P-type conduction in IrBi₂ [P2₁/c, no. 14] was studied in HSE06 with spin–orbit coupling, where its Seebeck coefficient at 900 K (doping 1e+18 per cm³) equals 2 μV/K, its Seebeck coefficient at 900 K (doping 1e+19 per cm³) equals 28 μV/K, its Seebeck coefficient at 900 K (doping 1e+20 per cm³) equals 184 μV/K and its Seebeck coefficient at 900 K (doping 1e+21 per cm³) equals 125 μV/K.

Electron transport in CoSb₃ [Im3̄, no. 204] was studied in r2SCAN with spin–orbit coupling (remark: The undoped crystal's own electrons and holes change the coefficient by 10 μV/K or more up to 10¹⁹ per cm³ at 600 K and up to 10²⁰ at 900 K, and the second set's often at heavier doping and lower temperature too. Those values, of which some even have their sign reversed, hang on the gap, and on giving electrons and holes the same relaxation time. HSE06 gives these bands a gap of 0.65 eV), where its Seebeck coefficient at 900 K (doping 1e+18 per cm³) equals 103 μV/K, its Seebeck coefficient at 900 K (doping 1e+19 per cm³) equals -95 μV/K, its Seebeck coefficient at 900 K (doping 1e+20 per cm³) equals -378 μV/K and its Seebeck coefficient at 900 K (doping 1e+21 per cm³) equals -203 μV/K.

Within r2SCAN with spin–orbit coupling, p-type conduction in Ba₅Ti₂N₆ [P1̄, no. 2] is found to have a Seebeck coefficient at 900 K (doping 1e+18 per cm³) of 783 μV/K, a Seebeck coefficient at 900 K (doping 1e+19 per cm³) of 585 μV/K, a Seebeck coefficient at 900 K (doping 1e+20 per cm³) of 386 μV/K and a Seebeck coefficient at 900 K (doping 1e+21 per cm³) of 185 μV/K.

Within HSE06 with spin–orbit coupling, electron transport in KAlF₄ [P2₁/m, no. 11] is found to have a Seebeck coefficient at 900 K (doping 1e+18 per cm³) of -563 μV/K, a Seebeck coefficient at 900 K (doping 1e+19 per cm³) of -366 μV/K and a Seebeck coefficient at 900 K (doping 1e+20 per cm³) of -179 μV/K.

Within r2SCAN with spin–orbit coupling, p-type conduction in wolframite-type ScNbO₄ [P2/c, no. 13] is found to have a Seebeck coefficient at 900 K (doping 1e+18 per cm³) of 879 μV/K, a Seebeck coefficient at 900 K (doping 1e+19 per cm³) of 680 μV/K, a Seebeck coefficient at 900 K (doping 1e+20 per cm³) of 482 μV/K and a Seebeck coefficient at 900 K (doping 1e+21 per cm³) of 285 μV/K.

Electron transport in C11b MoGe₂ was studied in r2SCAN with spin–orbit coupling (remark: The undoped crystal's own electrons and holes change the coefficient by 10 μV/K or more up to 10²¹ per cm³ at 300 K, up to 10²¹ at 600 K and up to 10²¹ at 900 K, and the second set's often at heavier doping and lower temperature too. Those values hang on the overlap, and on giving electrons and holes the same relaxation time. HSE06 gives these bands no gap), where its Seebeck coefficient at 900 K (doping 1e+18 per cm³) equals -32 μV/K, its Seebeck coefficient at 900 K (doping 1e+19 per cm³) equals -33 μV/K, its Seebeck coefficient at 900 K (doping 1e+20 per cm³) equals -36 μV/K and its Seebeck coefficient at 900 K (doping 1e+21 per cm³) equals -58 μV/K.

P-type conduction in YbCuSb [P6₃/mmc, no. 194] was studied in r2SCAN with spin–orbit coupling (remark: The undoped crystal's own electrons and holes change the coefficient by 10 μV/K or more up to 10²¹ per cm³ at 300 K, up to 10²¹ at 600 K and up to 10²¹ at 900 K, and the second set's often at heavier doping and lower temperature too. Those values, of which some even have their sign reversed, hang on the overlap, and on giving electrons and holes the same relaxation time. r2SCAN can close a real gap), where its Seebeck coefficient at 900 K (doping 1e+18 per cm³) equals -80 μV/K, its Seebeck coefficient at 900 K (doping 1e+19 per cm³) equals -80 μV/K, its Seebeck coefficient at 900 K (doping 1e+20 per cm³) equals -80 μV/K and its Seebeck coefficient at 900 K (doping 1e+21 per cm³) equals -84 μV/K.

Within r2SCAN with spin–orbit coupling, p-type conduction in tetragonal PbTiO₃ [P4mm, no. 99] is found to have a Seebeck coefficient at 900 K (doping 1e+18 per cm³) of 636 μV/K, a Seebeck coefficient at 900 K (doping 1e+19 per cm³) of 438 μV/K, a Seebeck coefficient at 900 K (doping 1e+20 per cm³) of 245 μV/K and a Seebeck coefficient at 900 K (doping 1e+21 per cm³) of 94 μV/K.